DFT results

compound & symmetry & case & experimental value & method & remark & result \\
\hline
NOTiZr & R3m, #160 & - & - & DFT-PBEsol & - & density of states within about 0.4 eV of the Fermi energy 0.406 states/eV per atom \\
CoIr$_{2}$ & P$\bar{3}$m1, #164 & - & - & DFT-PBEsol & - & density of states within about 0.2 eV of the Fermi energy 1.087 states/eV per atom; average electron speed at the Fermi level 4.595 10⁵ m/s; spin polarization around the Fermi energy -15.88 %; largest local spin magnetic moment μ$_{spin}$ 1.400 μB \\
PdSe2 & Pa-3 & - & PdSe2 (distorted pyrite-type orthorhombic, Pbca): density 6.77 g/cm³ & DFT (LDA) & - & a-axis length 6.099 Å; density 7.740 g cm⁻³; mean nearest-neighbour distance 2.495 Å; minimum atomic pair distance r$_{min}$ 2.469 Å \\
ordered In$_{0.5}$Ga$_{0.5}$S & Pmn2$_{1}$, #31 & - & - & HSE06@PBE & doubtful & calculated widest DOS gap near the Fermi level E$_{F}$ 2.203 eV; calculated gap between the highest occupied and lowest unoccupied levels 2.203 eV \\
AlGa$_{2}$In$_{3}$N$_{6}$ & Cm, #8 & - & - & GFN1-xTB (tight binding) & - & volume 14.7 Å^3/atom \\
C$_{2}$Mo$_{2}$P$_{3}$W$_{3}$ & P3m1, #156 & tantalum substitutional on molybdenum (site 2 of 2), 16.7% Ta & - & DFT-r2SCAN & - & a-axis length 3.092 Å; c 15.51 Å; average distance from the impurity site to the 6 nearest atoms 2.374 Å; relative variation of the volume per atom 0.617 % \\
Al$_{4}$Cu & Immm, #71 & (001) surface plane, 21.1 Å film & - & DFT (LDA) & doubtful: it includes the strain energy of another functional's geometry & surface energy σ 1.02 J/m² \\
MoNbSe$_{3}$Te & P3m1, #156 & arsenic substitutional on selenium (site 1 of 3), 1 in 12 & - & LAK & doubtful: the cells may differ in a second way, such as a distortion that only some of them made, so their differences needn't come from the stated change & density of states within about 0.4 eV of the Fermi energy 0.469 states/eV per atom \\
Cu$_{3}$Ni & R$\bar{3}$m, #166 & (11$\bar{2}$0) surface plane, 4.9 Å film & - & DFT (LDA) & - & mean nearest-neighbour distance 2.372 Å; film thickness t from the outermost nuclear positions 3.550 Å; minimum atomic pair distance r$_{min}$ 2.326 Å \\
BNi$_{2}$ & I4/mcm, #140 & (101) surface plane, 8.0 Å film & - & DFT (LDA) & doubtful: it includes the strain energy of another functional's geometry & surface energy σ 2.88 J/m² \\
C$_{8}$NbSi$_{4}$Ta$_{3}$ & I$\bar{4}$m2, #119 & neutral silicon-on-tantalum antisite defect (site 2 of 2), 32-atom cell & - & DFT-PBE & - & density of states within about 0.4 eV of the Fermi energy 0.477 states/eV per atom \\
CNb & - & (0001) slab, about 9 Å thick, with Al for the outermost Nb & - & WC & - & E$_{vac}$ − E$_{F}$ 4.96 eV \\
Mg4ZnO5 & Immm & N substituting for O (site 1 of 3), 1 in 25 & - & DFT-r2SCAN & - & total spin magnetic moment of the cell 1 μB; largest local spin magnetic moment μ$_{spin}$ 0.463 μB \\
FeMnNi$_{2}$ & P4/mmm, #123 & (110) surface plane, 7.4 Å film & - & DFT-PBE & - & E$_{vac}$ − E$_{F}$ 4.41 eV \\
LiBC5 & Amm2 & (010) surface, 7.6 Å film & - & PBEsol+D3 & - & electron affinity 4.51 eV \\
SrPtIn2 & Cmcm & (001) surface, 8.0 Å film & - & DFT-PBEsol & doubtful: it includes the strain energy of another functional's geometry & surface energy σ 1.10 J/m² \\